First-principles data

- self-trapped holes (a peroxide at charge +2) in amorphous InGaZnO4 of low density (5.53 g/cm³), on atoms within a few Å of an O site at the top of the valence band, originally bonded to Ga at 2.00 Å, Zn at 2.06 Å, In at 2.08 Å, In at 2.16 Å: HSE (remark: a learned potential made the glass; not checked against measurements, and a related check on crystals missed; one site in one model; includes a lasting rearrangement of the glass) transition level below conduction band (+2/0) 1.88 eV, transition level above valence band (+2/0) 0.69 eV